{"compound": "Cd2Li3SbO6", "space_group": "#12", "method": "r2SCAN", "formation energy ΔEcp relative to the most competing phases [meV/atom]": 26}
{"compound": "Sb2O3(SO4)2", "space_group": "R32", "system": "(0001) surface", "method": "HSE06, with the vacuum from r2SCAN+rVV10", "HSE06 ionization potential [eV]": 10.60, "hybrid-functional (HSE06) electron affinity at the most stable facet [eV]": 6.44}
{"compound": "ScRhZrRuTe2", "space_group": "R3m", "system": "(11-20) surface", "method": "RPBE", "carbon adsorption energy calculated with the RPBE functional [eV]": 2.86}
{"compound": "Li11N4H", "space_group": "#186", "method": "r2SCAN", "V/N [Å³ per atom]": 8.6}
{"compound": "Ag", "space_group": "Immm", "method": "r2SCAN+rVV10", "E_form [eV atom⁻¹]": 0.06}
{"compound": "Mo6V3AlS18", "space_group": "#194", "method": "r2SCAN", "E_form [eV atom⁻¹]": -1.00}
{"compound": "In9RbAs8Te2", "space_group": "#160", "method": "r2SCAN+rVV10", "V/N [Å³ per atom]": 30.4}
{"compound": "CoNi5Sn2", "space_group": "Amm2", "method": "r2SCAN", "shear modulus μ [GPa]": 70, "Young modulus [GPa]": 186}
{"compound": "Ni8O7", "space_group": "#225", "method": "r2SCAN", "E_form [eV atom⁻¹]": -1.00}
{"compound": "Ca2SrO3", "space_group": "#71", "method": "r2SCAN", "ρ_calc [g cm⁻³]": 4.00, "formation energy ΔEcp relative to the most competing phases [meV/atom]": 30, "cohesive energy [eV atom⁻¹]": 5.52}
{"compound": "Ti4Ge3N8", "space_group": "#166", "method": "r2SCAN", "remark": "the magnetic order is undecided", "magnetization M [μB/atom]": 0.02}
{"compound": "Sn3Zr4CuTe4", "space_group": "#111", "method": "PBEsol", "shear modulus μ [GPa]": 60, "Young modulus [GPa]": 148}
{"compound": "Mg(BF4)2", "space_group": "P-3m1", "method": "r2SCAN+rVV10", "E_form [eV atom⁻¹]": -3.32}
{"compound": "PdMo2", "space_group": "#11", "method": "PBEsol", "shear modulus μ [GPa]": 87, "Young modulus [GPa]": 236}
{"compound": "Ta2Cs3As4O12Cl", "space_group": "#11", "system": "Ge incorporated on the As sublattice", "method": "r2SCAN, against HSE06's band edges", "donor level below the CBM [eV]": 2.38, "distance of the deepest charge transition level from the closer band edge [eV]": 2.10, "acceptor ionization energy [eV]": 2.10}
{"compound": "(001) Cd2Si3Se8 surface", "space_group": "#81", "method": "r2SCAN", "surface energy per unit area [J m⁻²]": 0.44}